{"compound": "tungsten disulphide", "system": "freestanding sheet, +1% equibiaxial in-plane strain", "method": "DFT-PBE", "lowest optical phonon frequency at Γ (imaginary shown as negative) [cm-1]": 278.6}
{"compound": "tetranickel nitride", "space_group": "P-43m", "method": "SevenNet-0 (machine-learned potential)", "cell volume per atom [Å^3/atom]": 10.8}
{"compound": "Fe3NiO", "space_group": "Pm-3m", "system": "constrained to the Fe3NiN lattice", "method": "DFT (LDA)", "calculated band-gap energy [eV]": 0.00}
{"compound": "Pb2AlTaO6", "space_group": "P4/mmm", "system": "-0.5% biaxial strain in the (001) plane", "method": "DFT-PBE", "remark": "without LO-TO splitting", "maximum zone-center phonon frequency (no LO-TO splitting) [cm-1]": 692}